Relaxed structures from a DFT study of an O vacancy near the interface of amorphous La2O3 on amorphous SiO2

They can include metastable forms and reference structures, such as a clean host or a free molecule. Learned potentials proposed many of the starting structures, and made any amorphous part.

A periodic cell (La36O123Si35, charge -1, net moment 1 μB), relaxed in r2SCAN:
194
Lattice="11 0 0 0 11 0 0 0 26.0342" pbc="T T T"
Si 1.351 3.889 0.043
La 4.862 10.439 0.101
O 5.692 8.081 0.241
O 0.922 8.186 0.349
La 1.323 0.873 0.491
O 7.383 10.842 0.551
O 9.953 0.425 0.807
La 8.702 2.982 0.781
O 2.713 3.34 0.811
O 0.103 3.293 0.88
La 10.303 6.415 0.925
O 2.978 10.454 1.12
La 2.799 6.979 1.356
O 6.119 3.224 1.506
O 8.772 4.943 2.204
La 7.225 8.943 2.418
O 5.362 10.532 2.426
O 0.908 6.074 2.573
O 9.494 8.215 2.563
O 8.605 2.031 2.841
La 6.457 5.27 2.796
O 1.314 0.987 2.929
O 4.075 5.649 2.881
La 10.06 0.057 3.296
La 2.645 3.72 3.339
O 2.774 8.249 3.346
La 6.366 1.479 3.436
La 3.097 10.598 3.547
O 6.418 7.447 3.953
O 4.079 2.15 4.086
La 0.195 7.54 4.205
La 9.556 3.865 4.311
O 7.933 10.263 4.282
O 6.897 3.982 4.547
O 0.392 9.823 4.825
O 0.924 3.611 4.896
La 4.021 7.04 4.854
O 10.035 1.595 5.072
O 3.534 4.832 5.536
O 9.986 5.787 5.64
O 6.352 1.38 5.767
La 1.18 1.428 5.917
O 1.868 7.3 5.991
La 7.762 8.578 5.957
O 2.928 10.747 6.035
La 5.257 3.378 6.178
La 8.457 1.035 6.582
La 1.435 5.102 6.741
La 1.158 9.269 7.084
O 9.603 8.206 7.395
O 8.691 3.24 7.497
O 7.457 10.145 7.591
O 10.687 0.314 7.704
O 1.557 2.831 7.749
La 4.797 10.51 7.695
La 8.91 5.765 7.832
O 4.971 1.776 8.291
O 5.673 4.579 8.361
O 10.904 5.265 8.598
O 2.781 9.588 8.592
O 2.779 5.454 8.861
La 10.582 2.822 9.168
La 6.982 2.91 9.249
La 4.765 6.662 9.19
La 9.381 9.799 9.194
La 3.273 3.03 9.348
O 5.176 9.105 9.754
O 8.886 1.347 9.961
O 8.544 4.484 10.071
La 1.152 6.089 10.479
O 0.259 8.784 10.518
O 1.143 3.69 10.717
O 2.629 1.223 10.82
La 2.766 9.78 10.835
O 6.008 6.521 11.213
O 3.145 7.249 11.178
O 8.525 9.932 11.451
O 6.526 2.441 11.573
O 4.152 3.823 11.562
La 6.41 8.85 11.601
La 8.04 5.413 12.036
La 8.544 1.184 12.206
Si 5.391 3.202 12.435
O 4.859 10.534 12.39
La 2.024 2.567 12.518
La 10.267 8.778 12.637
O 10.689 6.28 12.668
La 4.251 6.117 12.859
O 0.012 1.476 12.99
O 1.567 9.7 13.097
O 8.867 3.432 13.221
O 6.002 4.453 13.239
O 1.942 5.025 13.26
O 4.626 2.076 13.382
O 8.184 7.624 13.368
Si 4.766 0.464 13.675
Si 0.577 5.637 13.865
O 5.672 7.771 13.906
O 9.519 10.712 14.04
Si 10.613 0.819 14.432
O 3.379 0.194 14.482
Si 2.069 10.226 14.519
O 6.132 0.32 14.588
Si 7.128 7.767 14.591
Si 9.448 3.531 14.709
O 10.723 4.555 14.741
O 0.964 6.86 14.935
O 0.909 0.168 15.205
O 9.952 2.08 15.277
O 2.496 8.942 15.437
O 7.385 9.139 15.442
O 3.535 6.405 15.461
O 8.257 4.082 15.692
O 7.402 6.587 15.688
Si 2.223 7.399 15.779
Si 6.715 10.522 15.882
O 5.633 4.765 16.208
Si 7.236 5.142 16.355
Si 4.235 5.441 16.621
O 7.802 0.413 16.695
O 5.451 10.254 16.87
O 3.099 4.335 16.967
O 2.08 7.336 17.398
O 0.971 2.901 17.742
O 4.482 6.415 17.893
Si 8.281 1.166 18.031
O 7.607 5.18 17.954
O 9.892 1.345 18.12
O 7.564 2.609 18.176
Si 2.373 3.562 18.186
Si 3.336 7.441 18.433
Si 5.189 9.899 18.414
O 3.918 8.925 18.533
O 3.409 2.413 18.642
Si 10.752 2.56 18.759
O 9.762 3.84 18.918
Si 8.139 3.96 18.873
O 6.529 9.187 19.033
O 4.839 0.254 19.233
O 7.859 0.378 19.37
O 1.952 4.566 19.399
Si 3.77 1.322 19.776
O 2.875 6.959 19.879
Si 7.591 9.938 20.009
O 2.433 0.542 20.247
O 0.37 2.178 20.219
O 9.031 9.222 20.244
O 7.61 4.077 20.396
Si 2.509 5.545 20.557
O 4.412 2.162 21.009
Si 1.108 1.005 21.074
O 3.844 4.817 21.097
O 0.301 8.198 21.22
O 0.052 10.797 21.156
Si 10.243 9.417 21.328
O 6.798 10.135 21.395
O 1.489 5.941 21.762
Si 4.401 3.527 21.875
Si 7.458 3.816 21.978
Si 1.318 7.493 22.273
O 2.831 8.129 22.255
O 8.021 2.357 22.447
O 5.883 3.864 22.375
O 1.648 1.527 22.509
O 8.17 4.997 22.797
O 9.534 9.435 22.767
Si 6.285 10.102 22.896
O 4.731 9.707 23.101
O 3.502 3.314 23.203
Si 3.848 8.387 23.466
O 6.374 0.569 23.566
O 7.153 9.034 23.74
Si 2.454 2.166 23.772
O 4.882 7.199 23.798
O 0.801 7.773 23.773
Si 7.57 1.655 23.856
Si 8.736 8.71 23.947
O 8.981 7.134 23.986
Si 8.312 5.673 24.261
O 8.804 0.839 24.539
O 1.347 2.963 24.665
O 3.363 1.302 24.788
O 3.023 8.672 24.846
O 0.943 10.342 24.753
O 7.014 2.733 24.884
O 6.859 5.954 24.956
Si 1.313 8.828 24.972
O 9.21 4.899 25.303
Si 5.512 6.816 25.276
O 9.159 9.303 25.386
La 4.875 3.465 25.714
O 1.363 5.462 25.883
Si 8.823 10.839 25.869
O 4.537 5.748 25.983

A periodic cell (La36O123Si35, charge +2), relaxed in r2SCAN:
194
Lattice="11 0 0 0 11 0 0 0 26.0342" pbc="T T T"
Si 1.407 3.858 0.031
O 5.667 8.105 0.235
O 0.899 8.16 0.309
La 1.324 0.808 0.444
O 7.398 10.83 0.506
O 9.943 0.416 0.831
La 8.74 2.943 0.778
O 2.766 3.328 0.822
La 10.391 6.298 0.842
O 0.141 3.328 0.9
O 3.032 10.405 1.044
La 2.87 7.119 1.222
O 6.113 3.309 1.542
O 8.849 4.925 2.215
La 7.176 9.057 2.336
O 5.408 10.664 2.365
O 1.094 6.056 2.456
La 6.537 5.345 2.708
O 9.397 8.21 2.77
O 1.259 0.742 2.945
O 8.62 2.061 2.922
O 4.157 5.859 2.895
La 10.032 0.072 3.306
La 2.707 4.011 3.251
O 2.72 8.333 3.34
La 3.247 10.692 3.41
La 6.393 1.574 3.463
O 6.434 7.534 4.061
La 0.478 7.564 4.083
O 3.778 2.225 4.223
O 7.867 10.412 4.183
La 9.559 3.94 4.327
O 6.89 4.033 4.484
O 0.967 3.969 4.828
La 4.093 7.168 4.801
O 10.288 1.699 5.052
O 10.578 9.463 5.211
La 8.487 8.222 5.385
O 9.691 6.135 5.514
La 1.488 1.752 5.639
O 3.659 5.057 5.587
O 6.315 1.391 5.802
O 2.78 10.679 5.839
O 1.92 7.462 6.06
La 5.352 3.522 6.225
La 8.567 0.896 6.408
La 1.53 5.253 6.86
La 1.271 9.539 7.131
O 8.774 3.078 7.45
O 1.556 2.881 7.662
O 8.57 8.093 7.692
O 10.54 0.18 7.848
La 5.043 10.752 7.814
La 8.675 5.671 7.92
O 6.26 4.911 8.023
O 7.33 0.246 8.329
O 4.923 2.008 8.304
O 10.898 5.396 8.59
O 2.944 10.003 8.661
O 2.877 5.378 8.882
La 10.576 2.831 9.148
La 7.115 2.644 9.213
La 4.876 6.6 9.266
La 9.154 9.966 9.266
La 3.116 2.924 9.447
O 5.547 8.871 9.425
O 8.55 4.491 10.056
O 9.079 1.427 10.265
La 1.177 6.084 10.519
O 0.256 8.716 10.6
O 1.109 3.716 10.739
O 2.478 1.22 10.947
La 2.529 9.832 10.912
O 3.263 7.297 11.134
O 6.133 6.512 11.193
O 6.533 2.438 11.543
O 4.151 3.842 11.506
O 8.442 9.846 11.518
La 6.316 8.851 11.627
La 8.03 5.282 12.12
O 4.757 10.523 12.311
La 8.523 1.164 12.4
Si 5.368 3.183 12.383
La 1.947 2.626 12.638
O 10.625 6.264 12.665
La 10.227 8.762 12.757
La 4.247 6.108 12.897
O 0.037 1.466 13.129
O 5.978 4.425 13.213
O 1.929 5.114 13.176
O 1.483 9.684 13.172
O 4.584 2.057 13.31
O 8.862 3.386 13.299
O 8.125 7.567 13.326
Si 4.716 0.446 13.622
Si 0.558 5.654 13.852
O 5.635 7.769 13.883
O 9.551 10.681 14.13
O 3.343 0.188 14.448
O 6.102 0.278 14.502
Si 10.633 0.794 14.561
Si 7.095 7.754 14.579
Si 2.053 10.201 14.582
O 10.797 4.488 14.702
Si 9.477 3.515 14.782
O 0.939 6.872 14.914
O 0.92 0.129 15.325
O 9.938 2.062 15.368
O 3.508 6.349 15.439
O 2.534 8.901 15.434
O 7.372 9.15 15.371
O 8.304 4.143 15.719
O 7.364 6.595 15.685
Si 2.216 7.365 15.783
Si 6.684 10.52 15.845
O 5.635 4.746 16.186
Si 7.226 5.154 16.383
Si 4.223 5.393 16.616
O 7.755 0.433 16.652
O 5.424 10.234 16.822
O 3.092 4.28 16.94
O 2.064 7.289 17.392
O 0.947 2.876 17.731
O 4.468 6.379 17.873
Si 8.244 1.16 18.012
O 7.584 5.185 17.976
O 9.857 1.325 18.116
O 7.539 2.61 18.163
Si 2.357 3.525 18.174
Si 3.329 7.41 18.422
Si 5.172 9.874 18.376
O 3.903 8.897 18.486
O 3.392 2.382 18.641
Si 10.729 2.535 18.754
O 9.742 3.819 18.921
Si 8.121 3.949 18.879
O 6.515 9.158 18.985
O 4.826 0.223 19.204
O 7.812 0.355 19.338
O 1.952 4.548 19.374
Si 3.762 1.288 19.766
O 2.889 6.933 19.875
Si 7.574 9.905 19.966
O 2.429 0.507 20.249
O 0.363 2.152 20.209
O 9.022 9.209 20.212
O 7.587 4.06 20.404
Si 2.513 5.513 20.538
O 4.41 2.121 21.008
Si 1.099 0.977 21.058
O 3.838 4.778 21.095
O 0.309 8.18 21.173
O 0.037 10.777 21.161
Si 10.238 9.389 21.289
O 6.782 10.072 21.368
O 1.495 5.917 21.746
Si 4.398 3.49 21.864
Si 7.442 3.806 21.98
Si 1.321 7.473 22.222
O 2.837 8.116 22.237
O 5.872 3.827 22.407
O 1.641 1.494 22.505
O 8.025 2.36 22.468
O 9.54 9.367 22.743
O 8.14 4.995 22.811
Si 6.316 10.041 22.876
O 3.507 3.281 23.212
O 4.757 9.675 23.156
Si 3.85 8.348 23.448
O 6.431 0.502 23.572
Si 2.465 2.121 23.748
O 0.791 7.755 23.728
O 7.173 8.963 23.729
O 4.88 7.158 23.804
Si 7.594 1.627 23.854
Si 8.762 8.665 23.94
O 9.025 7.092 24.077
Si 8.314 5.642 24.274
O 8.859 0.854 24.54
O 1.37 2.886 24.697
O 0.931 10.322 24.744
O 3.381 1.25 24.769
O 3.004 8.631 24.827
O 7.013 2.656 24.931
Si 1.292 8.798 24.916
O 6.874 5.939 25.006
O 9.199 4.828 25.311
Si 5.53 6.821 25.276
O 9.186 9.297 25.371
La 4.907 3.493 25.65
O 1.428 5.43 25.819
Si 8.85 10.829 25.839
O 4.566 5.761 26.025
La 4.88 10.501 25.959

A periodic cell (La36O123Si35, charge +1, net moment 1 μB), relaxed in r2SCAN:
194
Lattice="11 0 0 0 11 0 0 0 26.0342" pbc="T T T"
Si 1.385 3.87 0.038
O 5.656 8.112 0.209
O 0.894 8.18 0.289
La 1.3 0.818 0.443
O 7.378 10.842 0.471
O 9.924 0.415 0.826
La 8.731 2.96 0.786
O 2.746 3.343 0.831
O 0.129 3.286 0.884
La 10.344 6.368 0.876
O 2.998 10.398 1.031
La 2.839 7.122 1.246
O 6.097 3.28 1.526
O 8.83 4.919 2.22
La 7.188 9.039 2.304
O 5.381 10.662 2.326
O 1.045 6.081 2.463
O 9.427 8.189 2.645
La 6.495 5.352 2.704
O 1.232 0.738 2.91
O 8.607 2.056 2.915
O 4.121 5.845 2.876
La 10.013 0.06 3.305
La 2.683 4.035 3.276
O 2.675 8.339 3.347
La 3.215 10.676 3.398
La 6.386 1.553 3.45
O 6.434 7.494 3.923
La 0.391 7.549 4.118
O 7.836 10.397 4.12
O 3.752 2.228 4.252
La 9.497 3.942 4.344
O 6.873 4.049 4.477
O 0.92 4.028 4.841
La 4.08 7.207 4.835
O 10.271 1.696 5.036
O 10.416 9.427 5.246
O 9.55 6.163 5.514
La 8.331 8.226 5.471
La 1.472 1.77 5.63
O 3.664 5.064 5.585
O 6.41 1.454 5.768
O 2.557 10.682 5.751
O 1.854 7.441 6.044
La 5.358 3.51 6.224
La 8.587 0.856 6.404
La 1.575 5.246 6.87
La 1.223 9.517 7.131
O 8.816 3.055 7.461
O 1.599 2.879 7.67
O 8.625 8.073 7.795
O 10.575 0.218 7.863
La 8.699 5.664 7.941
La 5.096 10.604 7.904
O 6.287 4.85 8.082
O 7.381 0.198 8.345
O 4.966 1.976 8.282
O 10.932 5.387 8.591
O 2.919 9.972 8.639
O 2.939 5.374 8.888
La 10.613 2.795 9.126
La 7.134 2.621 9.191
La 4.918 6.625 9.209
La 9.211 9.962 9.293
La 3.181 2.898 9.423
O 5.462 8.965 9.603
O 8.594 4.466 10.074
O 9.129 1.404 10.279
La 1.211 6.056 10.51
O 0.299 8.694 10.623
O 1.155 3.688 10.729
O 2.554 1.192 10.935
La 2.624 9.791 10.893
O 3.281 7.266 11.142
O 6.179 6.525 11.177
O 6.561 2.402 11.54
O 4.184 3.817 11.517
O 8.499 9.834 11.546
La 6.367 8.845 11.696
La 8.07 5.277 12.102
La 8.567 1.16 12.397
Si 5.409 3.161 12.381
O 4.776 10.499 12.364
La 1.994 2.597 12.606
O 10.663 6.241 12.657
La 10.293 8.754 12.759
La 4.286 6.081 12.863
O 0.072 1.466 13.142
O 6.026 4.408 13.2
O 1.962 5.082 13.19
O 1.544 9.709 13.169
O 4.627 2.051 13.331
O 8.894 3.383 13.311
O 8.183 7.557 13.359
Si 4.75 0.443 13.653
Si 0.59 5.635 13.847
O 5.683 7.722 13.911
O 9.588 10.675 14.146
O 3.388 0.199 14.502
O 6.148 0.276 14.517
Si 10.668 0.79 14.57
Si 7.144 7.732 14.601
Si 2.095 10.21 14.588
O 10.815 4.499 14.726
Si 9.508 3.51 14.791
O 0.973 6.874 14.892
O 0.954 0.124 15.338
O 9.976 2.059 15.382
O 3.536 6.341 15.427
O 2.569 8.898 15.432
O 7.4 9.134 15.393
O 8.329 4.119 15.738
O 7.418 6.585 15.718
Si 2.248 7.361 15.764
Si 6.72 10.512 15.854
O 5.664 4.742 16.182
Si 7.256 5.14 16.391
Si 4.25 5.389 16.604
O 7.793 0.423 16.661
O 5.452 10.242 16.828
O 3.122 4.274 16.936
O 2.087 7.279 17.375
O 0.966 2.877 17.725
O 4.492 6.376 17.862
Si 8.271 1.155 18.019
O 7.6 5.176 17.987
O 9.883 1.319 18.129
O 7.564 2.604 18.169
Si 2.377 3.524 18.165
Si 3.349 7.405 18.406
Si 5.188 9.873 18.375
O 3.92 8.894 18.471
O 3.402 2.373 18.636
Si 10.754 2.537 18.754
O 9.765 3.819 18.921
Si 8.143 3.943 18.886
O 6.528 9.155 18.986
O 4.835 0.217 19.209
O 7.826 0.355 19.342
O 1.968 4.551 19.361
Si 3.772 1.284 19.767
O 2.906 6.934 19.859
Si 7.584 9.905 19.968
O 0.389 2.159 20.208
O 9.033 9.208 20.205
O 2.44 0.503 20.253
O 7.611 4.062 20.407
Si 2.526 5.517 20.526
O 4.42 2.126 21.002
Si 1.112 0.979 21.063
O 3.85 4.782 21.081
O 0.316 8.186 21.158
O 0.042 10.784 21.154
Si 10.246 9.393 21.286
O 6.791 10.078 21.363
O 1.502 5.923 21.727
Si 4.406 3.494 21.859
Si 7.453 3.809 21.983
Si 1.327 7.479 22.21
O 2.841 8.122 22.215
O 5.88 3.835 22.391
O 1.648 1.5 22.506
O 8.032 2.36 22.459
O 9.542 9.371 22.734
O 8.149 4.997 22.813
Si 6.313 10.055 22.87
O 4.753 9.684 23.124
O 3.508 3.291 23.197
Si 3.85 8.36 23.432
O 6.423 0.519 23.554
O 0.795 7.763 23.711
O 7.171 8.977 23.718
Si 2.465 2.139 23.752
O 4.875 7.166 23.781
Si 7.591 1.636 23.851
Si 8.757 8.674 23.932
O 9.015 7.101 24.057
Si 8.309 5.651 24.278
O 8.856 0.854 24.521
O 1.372 2.915 24.685
O 0.926 10.334 24.713
O 3.382 1.272 24.771
O 3.003 8.648 24.804
O 7.012 2.675 24.915
Si 1.292 8.814 24.901
O 6.862 5.95 24.991
O 9.19 4.853 25.324
Si 5.512 6.824 25.261
O 9.18 9.303 25.361
La 4.889 3.487 25.672
O 1.39 5.441 25.841
Si 8.836 10.837 25.828
O 4.545 5.765 26.003
La 4.865 10.502 25.977

A periodic cell (La36O123Si35, charge -1, net moment 1 μB), relaxed in r2SCAN:
194
Lattice="11 0 0 0 11 0 0 0 26.0342" pbc="T T T"
Si 1.365 3.877 0.035
O 5.636 8.104 0.18
O 0.897 8.176 0.316
O 7.351 10.83 0.418
La 1.277 0.848 0.475
O 9.902 0.411 0.79
La 8.702 2.968 0.779
O 0.101 3.278 0.848
O 2.713 3.328 0.831
La 10.294 6.384 0.935
O 2.953 10.444 1.053
La 2.812 7.013 1.283
O 6.104 3.229 1.476
O 8.786 4.91 2.201
La 7.162 9.014 2.281
O 5.353 10.632 2.29
O 0.988 6.04 2.482
O 9.4 8.127 2.559
La 6.444 5.324 2.669
O 1.207 0.807 2.918
O 8.583 2.058 2.85
O 4.067 5.729 2.863
La 9.973 0.072 3.281
O 2.678 8.298 3.33
La 2.665 3.877 3.367
La 3.18 10.691 3.45
La 6.353 1.519 3.455
O 6.391 7.44 3.808
O 3.936 2.118 4.087
La 0.399 7.571 4.119
O 7.817 10.377 4.06
La 9.41 3.933 4.388
O 6.873 4.069 4.458
La 4.08 7.153 4.839
O 0.875 3.893 4.904
O 10.082 1.672 5.026
O 10.413 9.447 5.143
La 8.3 8.197 5.44
O 9.535 6.151 5.511
O 3.628 4.945 5.554
O 2.368 10.654 5.72
O 6.474 1.508 5.766
La 1.192 1.642 5.833
O 1.851 7.383 6.01
La 5.415 3.53 6.254
La 8.523 0.73 6.444
La 1.565 5.193 6.85
La 1.171 9.412 7.171
O 8.805 3 7.476
O 10.686 0.294 7.736
O 1.572 2.89 7.735
O 8.926 8.259 7.674
La 5.101 10.528 7.947
La 8.716 5.803 8.057
O 4.955 1.981 8.238
O 6.292 4.798 8.178
O 7.363 0.166 8.442
O 10.924 5.409 8.571
O 2.878 9.963 8.609
O 2.926 5.357 8.872
La 10.576 2.848 9.147
La 7.137 2.602 9.175
La 4.903 6.578 9.191
La 9.315 9.955 9.34
La 3.205 2.891 9.418
O 5.339 8.953 9.675
O 8.652 4.391 10.068
O 9.197 1.382 10.285
La 1.192 6.048 10.508
O 0.355 8.888 10.571
O 1.179 3.71 10.759
La 2.684 9.778 10.871
O 2.617 1.193 10.951
O 6.088 6.49 11.226
O 3.193 7.233 11.161
O 6.587 2.424 11.547
O 4.201 3.817 11.534
La 6.453 8.814 11.649
O 8.525 9.934 11.592
La 8.102 5.345 12.025
La 8.596 1.2 12.389
Si 5.441 3.181 12.394
O 4.863 10.492 12.368
La 2.041 2.595 12.604
O 10.742 6.257 12.694
La 10.295 8.763 12.7
La 4.303 6.091 12.85
O 0.097 1.488 13.146
O 6.043 4.42 13.229
O 1.57 9.695 13.179
O 4.667 2.053 13.339
O 8.939 3.451 13.303
O 2.005 5.038 13.295
O 8.22 7.572 13.401
Si 4.794 0.445 13.64
Si 0.633 5.639 13.898
O 5.704 7.755 13.914
O 9.618 10.683 14.166
O 3.424 0.198 14.483
O 6.175 0.3 14.543
Si 10.69 0.808 14.565
Si 7.156 7.746 14.611
Si 2.119 10.225 14.581
Si 9.523 3.542 14.789
O 10.815 4.547 14.8
O 1.012 6.884 14.941
O 0.993 0.162 15.333
O 9.986 2.081 15.376
O 7.412 9.134 15.437
O 3.582 6.391 15.466
O 2.586 8.937 15.474
O 7.406 6.596 15.739
O 8.327 4.112 15.754
Si 2.28 7.396 15.789
Si 6.731 10.516 15.86
O 5.669 4.738 16.219
Si 7.263 5.144 16.39
Si 4.266 5.415 16.624
O 7.797 0.416 16.693
O 5.447 10.253 16.825
O 3.12 4.312 16.95
O 2.111 7.306 17.403
O 0.974 2.893 17.732
O 4.508 6.379 17.906
Si 8.281 1.165 18.03
O 7.614 5.191 17.99
O 9.893 1.33 18.136
O 7.574 2.613 18.171
Si 2.38 3.552 18.17
Si 3.367 7.417 18.434
Si 5.2 9.891 18.37
O 3.943 8.904 18.512
O 3.411 2.402 18.635
Si 10.761 2.55 18.757
O 9.772 3.83 18.93
Si 8.149 3.955 18.883
O 6.551 9.181 18.966
O 4.848 0.242 19.196
O 7.845 0.381 19.369
O 1.96 4.567 19.373
Si 3.784 1.305 19.757
O 2.904 6.949 19.883
Si 7.593 9.921 19.969
O 2.451 0.521 20.235
O 0.395 2.168 20.211
O 9.039 9.214 20.192
O 7.605 4.068 20.398
Si 2.52 5.531 20.543
O 4.432 2.139 20.991
Si 1.122 0.983 21.055
O 3.848 4.791 21.079
O 0.065 10.774 21.118
O 0.294 8.173 21.175
Si 10.246 9.4 21.28
O 6.78 10.07 21.351
O 1.494 5.926 21.744
Si 4.406 3.504 21.858
Si 7.454 3.804 21.974
Si 1.309 7.482 22.239
O 2.815 8.134 22.223
O 8.02 2.344 22.423
O 5.88 3.85 22.375
O 1.648 1.494 22.498
O 9.53 9.422 22.717
O 8.169 4.981 22.793
Si 6.295 10.056 22.86
O 4.738 9.676 23.094
O 3.496 3.291 23.178
Si 3.83 8.366 23.439
O 6.397 0.527 23.517
O 0.784 7.772 23.734
O 7.162 8.979 23.693
Si 7.575 1.63 23.826
Si 2.454 2.144 23.752
O 4.84 7.155 23.768
O 9.022 7.113 23.946
Si 8.752 8.683 23.901
Si 8.323 5.672 24.245
O 8.836 0.831 24.477
O 1.362 2.935 24.662
O 0.916 10.337 24.726
O 3.373 1.279 24.76
O 2.997 8.662 24.811
O 7.002 2.688 24.866
O 6.877 5.999 24.933
Si 1.287 8.821 24.938
Si 5.505 6.815 25.241
O 9.194 4.891 25.305
O 9.169 9.291 25.336
La 4.861 3.435 25.696
O 1.389 5.445 25.835
Si 8.815 10.829 25.8
O 4.576 5.729 25.987
La 4.825 10.486 26.022

A periodic cell (La36O123Si35), relaxed in r2SCAN:
194
Lattice="11 0 0 0 11 0 0 0 26.0342" pbc="T T T"
Si 1.372 3.876 0.04
O 5.636 8.118 0.188
O 0.885 8.188 0.274
O 7.359 10.844 0.438
La 1.281 0.825 0.451
O 9.906 0.417 0.82
La 8.716 2.973 0.794
O 2.728 3.341 0.835
O 0.114 3.274 0.865
La 10.32 6.395 0.896
O 2.968 10.386 1.025
La 2.818 7.125 1.267
O 6.095 3.273 1.512
O 8.819 4.92 2.222
La 7.182 9.046 2.3
O 5.358 10.683 2.293
O 1.014 6.098 2.471
O 9.429 8.186 2.58
La 6.471 5.372 2.695
O 1.211 0.752 2.887
O 8.591 2.06 2.904
O 4.1 5.827 2.854
La 9.995 0.061 3.309
La 2.667 4.037 3.301
O 2.646 8.344 3.347
La 3.193 10.672 3.398
La 6.367 1.555 3.453
O 6.423 7.491 3.865
La 0.333 7.554 4.139
O 7.811 10.404 4.086
O 3.749 2.214 4.248
La 9.445 3.94 4.366
O 6.853 4.08 4.463
O 0.881 4.039 4.85
La 4.057 7.219 4.859
O 10.234 1.693 5.035
O 10.338 9.429 5.254
O 9.472 6.165 5.53
La 8.232 8.223 5.522
La 1.431 1.769 5.641
O 3.638 5.048 5.569
O 6.48 1.531 5.75
O 2.41 10.67 5.69
O 1.807 7.424 6.03
La 5.363 3.531 6.23
La 8.576 0.816 6.41
La 1.58 5.239 6.871
La 1.187 9.502 7.134
O 8.825 3.047 7.473
O 1.604 2.875 7.676
O 10.594 0.253 7.862
O 8.73 8.083 7.856
La 8.706 5.679 7.957
La 5.104 10.528 7.964
O 6.291 4.804 8.142
O 4.979 1.993 8.245
O 7.392 0.171 8.382
O 10.938 5.375 8.593
O 2.866 10.047 8.63
O 2.956 5.351 8.885
La 10.616 2.788 9.113
La 7.133 2.607 9.179
La 4.93 6.582 9.178
La 9.263 9.963 9.308
La 3.2 2.861 9.409
O 5.312 9.005 9.724
O 8.617 4.458 10.09
O 9.162 1.394 10.297
La 1.221 6.035 10.506
O 0.314 8.677 10.635
O 1.173 3.668 10.733
La 2.71 9.767 10.873
O 2.61 1.174 10.96
O 6.217 6.539 11.176
O 3.264 7.225 11.161
O 6.572 2.379 11.543
O 4.198 3.8 11.522
O 8.528 9.825 11.56
La 6.391 8.841 11.713
La 8.091 5.276 12.094
La 8.584 1.154 12.394
Si 5.428 3.149 12.382
O 4.799 10.484 12.407
La 2.016 2.579 12.596
O 10.686 6.226 12.659
La 4.305 6.065 12.842
La 10.334 8.75 12.752
O 0.081 1.466 13.152
O 6.049 4.398 13.195
O 1.981 5.057 13.218
O 1.584 9.726 13.165
O 8.908 3.379 13.322
O 4.65 2.05 13.35
O 8.222 7.552 13.381
Si 4.771 0.446 13.677
Si 0.607 5.622 13.853
O 5.71 7.707 13.917
O 9.605 10.668 14.163
O 3.416 0.205 14.54
O 6.175 0.288 14.537
Si 10.682 0.787 14.577
Si 7.17 7.724 14.607
Si 2.12 10.218 14.59
O 10.818 4.507 14.749
Si 9.522 3.505 14.799
O 0.989 6.873 14.89
O 0.973 0.124 15.343
O 9.994 2.057 15.396
O 3.554 6.343 15.425
O 2.583 8.9 15.437
O 7.412 9.126 15.408
O 7.436 6.582 15.733
O 8.339 4.106 15.752
Si 2.264 7.361 15.756
Si 6.741 10.507 15.86
O 5.676 4.737 16.185
Si 7.269 5.134 16.393
Si 4.263 5.391 16.597
O 7.814 0.411 16.676
O 5.465 10.246 16.829
O 3.134 4.278 16.935
O 2.1 7.276 17.369
O 0.976 2.874 17.723
O 4.506 6.376 17.859
Si 8.284 1.154 18.026
O 7.607 5.176 17.991
O 9.895 1.316 18.143
O 7.577 2.603 18.17
Si 2.386 3.528 18.161
Si 3.36 7.404 18.399
Si 5.195 9.875 18.372
O 3.929 8.894 18.469
O 3.411 2.379 18.638
Si 10.766 2.539 18.756
O 9.777 3.822 18.917
Si 8.155 3.944 18.886
O 6.535 9.158 18.983
O 4.838 0.218 19.206
O 7.83 0.362 19.351
O 1.967 4.557 19.352
Si 3.777 1.286 19.767
O 2.916 6.933 19.852
Si 7.588 9.909 19.969
O 2.443 0.506 20.248
O 0.4 2.168 20.211
O 9.038 9.211 20.192
O 7.625 4.064 20.405
Si 2.527 5.52 20.52
O 4.427 2.124 20.999
Si 1.117 0.982 21.065
O 3.848 4.776 21.069
O 0.313 8.188 21.145
O 0.046 10.787 21.143
Si 10.247 9.397 21.279
O 6.793 10.077 21.359
O 1.5 5.928 21.716
Si 4.407 3.495 21.856
Si 7.457 3.812 21.982
Si 1.324 7.486 22.203
O 2.835 8.131 22.198
O 8.031 2.361 22.45
O 5.881 3.845 22.374
O 1.652 1.502 22.504
O 9.534 9.381 22.719
O 8.152 5 22.808
Si 6.306 10.064 22.865
O 4.745 9.691 23.098
O 3.507 3.293 23.188
Si 3.842 8.371 23.419
O 6.414 0.53 23.536
O 0.79 7.771 23.698
O 7.164 8.986 23.708
Si 7.584 1.642 23.846
Si 2.462 2.146 23.755
O 4.863 7.173 23.76
Si 8.751 8.682 23.921
O 9.008 7.11 24.027
Si 8.302 5.663 24.273
O 8.85 0.855 24.505
O 1.37 2.932 24.673
O 0.917 10.343 24.695
O 3.378 1.28 24.77
O 2.995 8.66 24.786
O 7.003 2.687 24.898
Si 1.287 8.825 24.893
O 6.851 5.969 24.97
Si 5.493 6.829 25.246
O 9.177 4.871 25.324
O 9.177 9.31 25.345
La 4.873 3.483 25.694
O 1.377 5.446 25.849
Si 8.824 10.841 25.817
O 4.529 5.767 25.98
La 4.848 10.504 25.99
